DFT results

We ran optB88-vdW//rev-vdW-DF2 on detachment of acac from BH in BHOC(CH3)(CHC(CH3)(O))* on Ru(10-15), with both fragments remaining adsorbed (acac: acetylacetonate) (remark: not checked against measurements) and found that its energy change of the surface reaction, each species adsorbed on its own is -0.10 eV. When the elementary step CH3N* + * → CH3* + N* on Mo(111) is calculated with r2SCAN+rVV10//rev-vdW-DF2 (remark: not checked against measurements), the energy change of the surface reaction, each species adsorbed on its own is -0.75 eV.